DFT results

When the (110) surface of chalcopyrite AgGaSe2 in I-42d (8.4 Å film) is calculated with LDA, the electron affinity is 4.4 eV.

When the (11-20) face of Sn4GeSeTe4 in R3m (4.3 Å slab) is calculated with r2SCAN, the electron affinity is 3.8 eV.